First-principles data

When Au incorporated on the Ga sublattice (Au<sub>Ga</sub>) in CuAu-I ordered InGaAs<sub>2</sub> (space group #115) (net magnetization 0 μB (q = 0), 1 μB (q = -1)) is calculated with HSE06 + one-dimensional multiphonon theory (remark: the spin is unsure; other routes probably dominate; depends on where the coupling is taken; such values missed their lab check badly, and real capture can be far faster), the hole capture cross section by direct multiphonon emission at 150 K for the defect in charge state -1 is 2.7e-20 cm², the hole capture cross section by direct multiphonon emission at 450 K for the defect in charge state -1 is 5.8e-19 cm², the C<sub>p</sub> (300 K, direct multiphonon capture, defect charge q = -1 before capture) is 3.2e-12 cm³/s and the apparent activation energy E<sub>σ</sub> for hole capture at charge -1, from the cross-section near 300 K is 0.08 eV.